Simulation summary

W₇RuZr₂₄N₄₈ [Cm], neutral missing N atom (VN) by r²SCAN -> vacancy-induced Δμ_tot -1 μB